DFT results

With r2SCAN, we obtain for ScTiHf2Pd12 [I4/mmm] (-1.5% uniaxial strain along [100]) an electronic DOS in a window of about ±0.4 eV centered on the Fermi energy of 0.150 states/eV per atom, a strain energy of 2.836 meV/atom and a uniaxial tensile stress (negative in compression) of -4.009 GPa.
Calculations on Se2 Te6 Ti5 [C2/m] (at the lattice parameters of Hf5Te6Se2) with PBEsol yield an electronic DOS in a window of about ±0.4 eV centered on the Fermi energy of 0.852 states/eV per atom, a spin polarization near the Fermi level of 15.40 % and a maximum site-projected spin moment of 0.428 Bohr magnetons.
With optB86b-vdW, we obtain for In2 Pu1 [Cmmm] (+1.5% (100) biaxial strain) (remark: not the ground state) an electronic DOS in a window of about ±0.4 eV centered on the Fermi energy of 2.482 states/eV per atom and a maximum site-projected spin moment of 5.227 Bohr magnetons.
Calculations on Pu1 Tl3 [Pm-3m] (+4.5% (111) biaxial strain) with LDA yield an electronic DOS in a window of about ±0.4 eV centered on the Fermi energy of 1.886 states/eV per atom, a maximum site-projected spin moment of 5.293 Bohr magnetons, a strain energy of 34.06 meV/atom and an average of the two in-plane principal stresses (tension taken as positive) of 4.315 GPa.
Calculations on VHf3S4Te4 [P3m1] (+3.6% shear strain between [11-20] and [0001]) with HSE06 yield an electronic DOS in a window of about ±0.4 eV centered on the Fermi energy of 0.172 states/eV per atom, a spin polarization near the Fermi level of 19.34 % and a maximum site-projected spin moment of 1.945 Bohr magnetons.
With LDA, we obtain for VPt4 [C2/m] (on the lattice of VAu4) an electronic DOS in a window of about ±0.4 eV centered on the Fermi energy of 1.282 states/eV per atom.
With PBEsol, we obtain for Fe2 Ni5 Pd5 [Pmmm] (Pmmm chemical order, 67% hetero-pairs) an electronic DOS in a window of about ±0.4 eV centered on the Fermi energy of 0.993 states/eV per atom, a spin polarization near the Fermi level of -54.30 % and a maximum site-projected spin moment of 3.109 Bohr magnetons.
Calculations on MoCoPt6 [P4/mmm] with LDA (VWN) (remark: not the ground state) yield an electronic DOS in a window of about ±0.4 eV centered on the Fermi energy of 1.261 states/eV per atom and a maximum site-projected spin moment of 1.878 Bohr magnetons.
With SOGGA11, we obtain for TiNb3S8 [P-3m1] (-1% biaxial strain in the (0001) plane) an electronic DOS in a window of about ±0.4 eV centered on the Fermi energy of 0.478 states/eV per atom.
Calculations on Pt2 Se5 Te3 Zr2 [Pm] with r2SCAN+rVV10 yield an electronic DOS in a window of about ±0.4 eV centered on the Fermi energy of 0.184 states/eV per atom.
Calculations on Al8 Mo1 Ti3 [Cm] with r2SCAN yield an electronic DOS in a window of about ±0.4 eV centered on the Fermi energy of 0.463 states/eV per atom.
Calculations on Se10 Ti1 W4 [P-3m1] with HSE06 yield an electronic DOS in a window of about ±0.4 eV centered on the Fermi energy of 0.310 states/eV per atom.